Computed values

| Compound | System | Method | Remark | Result |
|---|---|---|---|---|
| the aqueous cleavage of the Si-Si bond of SiF3-Si(SiH3)2GeH3 (a cluster model of SiGe) by OH⁻ | 3 further explicit waters, etchant at 1 mol/L, associative path | ωB97M-V/C-PCM//B3LYP-D4 | this method missed its lab check | largest free energy barrier at 25 °C measured from the reactants or any preceding minimum 48.8 kJ/mol; base-10 logarithm of the per-bond Eyring rate in s⁻¹ at 25 °C and an etchant concentration of 1 mol L⁻¹ 4.2 |
| aqueous H$_2$O$_2$ oxidation, with HF participating, of the Ge–Si bond in a cluster mimicking SiGe (GeH(OH)$_2$-SiH$_3$) | 3 further explicit H2O molecules, [etchant] 1 M, preassociated, alternative path, multistep oxidation pathway | ωB97M-V/C-PCM//B3LYP-D4 | this method missed its lab check; ωB97M-V's barriers for Ge and SiGe are far above those from measured etch rates | largest free energy barrier at 25 °C measured from the reactants or any preceding minimum 74.0 kJ/mol |
| aqueous acid attack by H$_3$O⁺ on cluster-modeled low-k organosilicate (Si(OH)$_3$-CH$_3$) with hydrolytic Si-C bond rupture | 1 further explicit water, etchant at 1 mol/L, an alternative to the lowest path found, direct path with no adduct | ωB97M-V/C-PCM//B3LYP-D4 | this method missed its lab check; with so few waters the barrier may be far off | largest free energy barrier at 25 °C measured from the reactants or any preceding minimum 157.0 kJ/mol |
| aqueous-phase scission of the titanium–oxygen bond in Ti(OH)$_3$-OTi(OH)$_3$ (a molecular model for TiO$_2$) by HF | 1 M etchant, 4 more waters treated explicitly, bond from the metal to the incoming group forms first | ωB97M-V/C-PCM//B3LYP-D4 | this method missed its lab check; the metal has fewer neighbors than in many solids, so may react far more easily than its film; the metal may hold too few waters; ωB97M-V's barriers on metals are below measured ones; forms with a further bridge, which can be much lower, were left out | largest free energy barrier at 25 °C measured from the reactants or any preceding minimum 51.9 kJ/mol; base-10 logarithm of the per-bond Eyring rate in s⁻¹ at 25 °C and an etchant concentration of 1 mol L⁻¹ 3.7 |
| Si–Si bond cleavage in the SiGe cluster model Si(OH)$_3$-Si(SiH$_3$)$_2$GeH$_3$ by HF$_2$⁻ in aqueous solution | with 3 extra explicit water molecules and 1 M etchant, via an associative route | PBE0-D3(BJ)/SMD//B3LYP-D4 | this method missed its lab check | largest free energy barrier at 25 °C measured from the reactants or any preceding minimum 44.3 kJ/mol; base-10 logarithm of the per-bond Eyring rate in s⁻¹ at 25 °C and an etchant concentration of 1 mol L⁻¹ 5.0 |
| splitting of Zr(OH)$_2$F-OZr(OH)$_3$ (ZrO$_2$ model cluster) at the Zr–O bond by H$_2$O$_2$ (its O–O bond remaining unbroken) under aqueous conditions | 1 M etchant, 3 more waters treated explicitly, bond from the metal to the incoming group forms first | LC-ωPBE-D3(BJ)/SMD//B3LYP-D4 | this method missed its lab check; the metal has fewer neighbors than in many solids, so may react far more easily than its film; the metal may hold too few waters; ωB97M-V's barriers on metals are below measured ones; forms with a further bridge, which can be much lower, were left out | largest free energy barrier at 25 °C measured from the reactants or any preceding minimum 55.8 kJ/mol; base-10 logarithm of the per-bond Eyring rate in s⁻¹ at 25 °C and an etchant concentration of 1 mol L⁻¹ 3.0 |
| Hf–O bond scission in Hf(OH)F$_2$-OHf(OH)$_3$, a molecular model of HfO$_2$, via acidic hydrolysis with H$_3$O⁺ in water | 3 additional explicit water molecules, 1 M etchant, hydrolysis | r²SCAN-D4/SMD//B3LYP-D4 | this method missed its lab check; the metal has fewer neighbors than in many solids, so may react far more easily than its film; the metal may hold too few waters; ωB97M-V's barriers on metals are below measured ones; forms with a further bridge, which can be much lower, were left out | largest free energy barrier at 25 °C measured from the reactants or any preceding minimum 64.4 kJ/mol; base-10 logarithm of the per-bond Eyring rate in s⁻¹ at 25 °C and an etchant concentration of 1 mol L⁻¹ 1.5 |
| aqueous reaction of H$_3$PO$_4$ with Si(NH$_2$)$_3$–NH$_2$ (a molecular model of silicon nitride) to cleave the Si–N linkage | with 6 extra explicit water molecules and 1 M etchant, via an associative route | ωB97M-V/SMD//B3LYP-D4 | this method missed its lab check; ωB97M-V's Si-N barriers are far below those from measured etch rates | largest free energy barrier at 25 °C measured from the reactants or any preceding minimum 40.7 kJ/mol; base-10 logarithm of the per-bond Eyring rate in s⁻¹ at 25 °C and an etchant concentration of 1 mol L⁻¹ 5.7 |
| the aqueous cleavage of the Ge-Si bond of Ge(SiH3)(OH)2-SiH3 (a cluster model of SiGe) by HF | 2 further explicit waters, etchant at 1 mol/L, direct path with no adduct | r²SCAN-D4/SMD//B3LYP-D4 | this method missed its lab check; ωB97M-V's barriers for Ge and SiGe are far above those from measured etch rates | largest free energy barrier at 25 °C measured from the reactants or any preceding minimum 148.2 kJ/mol; base-10 logarithm of the per-bond Eyring rate in s⁻¹ at 25 °C and an etchant concentration of 1 mol L⁻¹ -13.2 |
| Si-Si bond of the SiGe cluster model SiF$_3$-Si(GeH$_3$)$_3$ undergoing oxidation by peroxyacetic acid in aqueous solution | explicit solvation by 3 extra waters, 1 molar etchant, oxidation in more than one elementary step | ωB97M-V/C-PCM//B3LYP-D4 | this method missed its lab check | largest free energy barrier at 25 °C measured from the reactants or any preceding minimum 53.8 kJ/mol; base-10 logarithm of the per-bond Eyring rate in s⁻¹ at 25 °C and an etchant concentration of 1 mol L⁻¹ 3.4 |
| the aqueous cleavage of the Si-Si bond of Si(OH)3-SiH2BH3⁻ (a cluster model of boron-doped silicon) by HF2⁻ | 3 further explicit waters, etchant at 1 mol/L, an alternative to the lowest path found, associative path | ωB97M-V/SMD//B3LYP-D4 | this method missed its lab check; continuum solvation is poor at so high a charge | largest free energy barrier at 25 °C measured from the reactants or any preceding minimum 125.2 kJ/mol |
| Si–O bond cleavage of SiH(CH$_3$)$_2$–OSiH$_3$ by the F⁻ anion in aqueous solution (cluster model of a silylated oxide or low-k dielectric film) | with 3 extra explicit water molecules and 1 M etchant, via an associative route | DLPNO-CCSD(T)/CBS//B3LYP-D4 plus ωB97M-V/SMD solvation | this method missed its lab check | largest free energy barrier at 25 °C measured from the reactants or any preceding minimum 73.9 kJ/mol; base-10 logarithm of the per-bond Eyring rate in s⁻¹ at 25 °C and an etchant concentration of 1 mol L⁻¹ -0.1 |
| Si(OSiH$_3$)(SiH$_3$)$_2$-H + H$_2$O$_2$ + NH$_3$ reaction in water oxidizing the Si-H bond (cluster model of silicon's native oxide) | 3 extra explicit H2O, preassociated etchant at 1 mol/L, multistep oxidation | PBE0-D3(BJ)/SMD//B3LYP-D4 | this method missed its lab check | largest free energy barrier at 25 °C measured from the reactants or any preceding minimum 65.8 kJ/mol; log10 of the per-bond transition state theory rate in s⁻¹ at 25 °C with 1 M preformed etchant complex 1.3 |
| cleavage of the SiF$_2$-O Si-O bond in ring SiF$_2$O(SiH$_2$O) (strained-SiO$_2$ cluster model) by HF in the presence of H$_3$O⁺, in water | 3 additional explicit water molecules, 1 M preassociated etchant, associative pathway | ωB97M-V/SMD//B3LYP-D4 | this method missed its lab check; rough, as its top isn't a saddle | largest free energy barrier at 25 °C measured from the reactants or any preceding minimum 33.2 kJ/mol; log10 of the per-bond transition state theory rate in s⁻¹ at 25 °C with 1 M preformed etchant complex 7.0 |
| Sc–N bond breaking in ScF$_2$(H$_2$O)-NHSc(OH)$_2$(H$_2$O) (ScN model cluster) by H$_2$O$_2$(aq) with its O–O bond retained | extra explicit H2O: 3, etchant: 1 mol/L, path: alternative to lowest found, mechanism: metal binds incoming group first | ωB97M-V/C-PCM//B3LYP-D4 | this method missed its lab check; the metal has fewer neighbors than in many solids, so may react far more easily than its film; the metal may hold too few waters; ωB97M-V's barriers on metals are below measured ones; forms with a further bridge, which can be much lower, were left out | largest free energy barrier at 25 °C measured from the reactants or any preceding minimum 61.2 kJ/mol |
| aqueous oxidation of the Si-Si bond of SiH(NH2)2-SiH3 (a cluster model of silicon-rich nitride) by H2O2 | explicit solvation by 3 extra waters, 1 molar etchant, oxidation in more than one elementary step | DLPNO-CCSD(T)/CBS//B3LYP-D4 plus ωB97M-V/SMD solvation | this method missed its lab check; rough, as its top isn't a saddle | largest free energy barrier at 25 °C measured from the reactants or any preceding minimum 67.3 kJ/mol; base-10 logarithm of the per-bond Eyring rate in s⁻¹ at 25 °C and an etchant concentration of 1 mol L⁻¹ 1.0 |
| oxidation of the Si-Si bond of cluster-model SiGe, Si(OH)$_3$-Si(SiH$_3$)$_2$GeH$_3$, by the HO$_2$⁻ ion in water | explicit solvation by 3 extra waters, 1 molar etchant, oxidation in more than one elementary step | LC-ωPBE-D3(BJ)/SMD//B3LYP-D4 | this method missed its lab check | largest free energy barrier at 25 °C measured from the reactants or any preceding minimum 68.4 kJ/mol; base-10 logarithm of the per-bond Eyring rate in s⁻¹ at 25 °C and an etchant concentration of 1 mol L⁻¹ 0.8 |
| breaking of the Sc-O bond of Sc(OH)$_2$(H$_2$O)-OSi(OH)$_3$ by water in aqueous solution (a model cluster for scandium silicate) | +3 explicit H2O, pure H2O, hydrolysis | PBE0-D3(BJ)/SMD//B3LYP-D4 | this method missed its lab check; the metal has fewer neighbors than in many solids, so may react far more easily than its film; the metal may hold too few waters; ωB97M-V's barriers on metals are below measured ones; forms with a further bridge, which can be much lower, were left out | largest free energy barrier at 25 °C measured from the reactants or any preceding minimum 45.9 kJ/mol; base-10 logarithm of the per-bond Eyring rate (s⁻¹) in neat water at 25 °C 4.8 |
| acid-hydrolytic rupture of the Si–N linkage of Si(NHSiH$_3$)(NH$_2$)$_2$-NH$_2$ (a molecular model of silicon nitride) by H$_3$O⁺ in aqueous media | with 3 extra explicit water molecules and 1 M etchant, via an associative route | r²SCAN-D4/SMD//B3LYP-D4 | this method missed its lab check; ωB97M-V's Si-N barriers are far below those from measured etch rates | Gibbs energy of activation at 25 °C taken as the largest increase from the reactants or any preceding minimum on or off the reaction path 28.9 kJ/mol |
| oxidation of the In–As bond in the InAs cluster model In(OH)$_2$(H$_2$O)-AsH$_2$ by H$_2$O$_2$ in aqueous solution | explicit solvation by 3 extra waters, 1 molar etchant, oxidation in more than one elementary step | ωB97M-V/C-PCM//B3LYP-D4 | this method missed its lab check; probably too high, as this functional overestimates saddles with a long O-O bond; the metal has fewer neighbors than in many solids, so may react far more easily than its film; the metal may hold too few waters; ωB97M-V's barriers on metals are below measured ones | largest free energy barrier at 25 °C measured from the reactants or any preceding minimum 124.3 kJ/mol; base-10 logarithm of the per-bond Eyring rate in s⁻¹ at 25 °C and an etchant concentration of 1 mol L⁻¹ -9.0 |
| hydrolysis of the In–As bond in the InAs cluster model In(OH)$_2$(H$_2$O)-AsH$_2$ by H2O in aqueous solution | +2 explicit H2O, pure H2O, hydrolysis | PBE0-D3(BJ)/SMD//B3LYP-D4 | this method missed its lab check; the metal has fewer neighbors than in many solids, so may react far more easily than its film; the metal may hold too few waters; ωB97M-V's barriers on metals are below measured ones | largest free energy barrier at 25 °C measured from the reactants or any preceding minimum 96.7 kJ/mol; base-10 logarithm of the per-bond Eyring rate (s⁻¹) in neat water at 25 °C -4.2 |
| aqueous-phase attack of the HF$_2$⁻ ion that cleaves the Si–N bond of SiF$_3$-NHSiH$_3$ (a cluster representing silicon nitride) | 1 further explicit water, [etchant] = 1 M, associative path, not the lowest found | DLPNO-CCSD(T)/CBS//B3LYP-D4 plus ωB97M-V/SMD solvation | this method missed its lab check; rough, as a constrained structure stands in for a saddle; the vibrations don't confirm a saddle; with so few waters the barrier may be far off; ωB97M-V's Si-N barriers are far below those from measured etch rates | largest free energy barrier at 25 °C measured from the reactants or any preceding minimum 37.0 kJ/mol |